{"compound": "(100)-oriented HFeSe2 surface", "space_group": "Pnma, #62", "system": "6.0 Å thick", "method": "PBEsol", "remark": "doubtful", "work function [eV]": 4.95}
{"compound": "Ca2Mg2CdO5", "space_group": "Immm, #71", "method": "PBEsol", "mean electron mass [electron masses]": 0.33}
{"compound": "Al3Ga3As2P4", "space_group": "Cm, #8", "method": "GFN1-xTB (tight binding)", "bulk modulus [GPa]": 63}
{"compound": "Nb2AlC MAX phase", "system": "C-site N (NC), 1-in-8 replacement", "method": "PET-OMat-S (machine-learned potential)", "substitution energy [eV]": -0.77}
{"compound": "HfZrS2Te2", "space_group": "Pm, #6", "system": "neutral H interstitial (H_i), 24 atoms per supercell, pure elements as reference", "method": "PET-OMAD-S (machine-learned potential)", "remark": "doubtful: it includes the strain energy of another functional's geometry", "defect formation energy [eV]": 0.57}
{"compound": "Cu3Cd3P4", "space_group": "P-43m, #215", "method": "PBEsol", "calculated band gap [eV]": 0.00}
{"compound": "NiSn4", "space_group": "Ccce, #68", "method": "PBEsol", "density [g/cm³]": 7.983, "mean distance to the nearest neighbour [Å]": 2.690, "lattice constant a [Å]": 6.247, "lattice constant b [Å]": 11.39, "lattice constant c [Å]": 6.238, "mean distance from Ni to its 8 nearest neighbours [Å]": 2.699}
{"compound": "(110)-oriented ZrSnS4 surface", "space_group": "Imma, #74", "system": "7.7 Å thick", "method": "PBEsol", "electron affinity [eV]": 5.30}
{"compound": "(110)-oriented NiAg surface", "space_group": "Pm-3m, #221", "system": "8.5 Å thick", "method": "PBEsol", "mean distance to the nearest neighbour [Å]": 2.564, "distance between the film's outermost nuclei [Å]": 6.979, "shortest distance between two atoms [Å]": 2.556}
{"compound": "(110)-oriented zinc blende magnesium selenide surface", "system": "8.4 Å thick", "method": "HSE06@PBE", "electron affinity [eV]": 3.22}
{"compound": "(001)-oriented Ti3CuAl2 surface", "space_group": "P2/m, #10", "system": "6.8 Å thick", "method": "SevenNet-l3i5 (machine-learned potential)", "surface energy [J/m²]": 1.46}
{"compound": "Si3CGe2", "space_group": "P3m1, #156", "system": "neutral antisite Ge on the Si sublattice (GeSi) (next to 3 C and 1 Ge), periodic cell with 24 atoms", "method": "GFN1-xTB (tight binding)", "density of states within about 0.4 eV of the Fermi level [states/eV per atom]": 0.258}